Formula & System & Method & Remark & Core-level C 1s binding-energy shift (relative to C bonded to H, 2 C and Mg in gaseous MgCp2, after adding the adsorbate-free surface's work function) [eV] & Initial-state part of the C 1s shift (relative to C bonded to H, 2 C and Mg in gaseous MgCp2, after adding the adsorbate-free surface's work function) [eV] & Final-state (screening) part of the C 1s shift (relative to C bonded to H, 2 C and Mg in gaseous MgCp2, after adding the adsorbate-free surface's work function) [eV] \\
\hline
clean Co(0001) & C atom (bonded to H and 2 C; one of 5 alike) of intact adsorbed MgCp2, adsorbate coverage of 1.19 per nm² & r2SCAN ΔSCF on r2SCAN+rVV10 geometries & not checked against measurements; partly dissociated, with a bond stretched by over 18%; at best metastable, as a reacted form is lower & -0.72 & 1.73 & -2.45 \\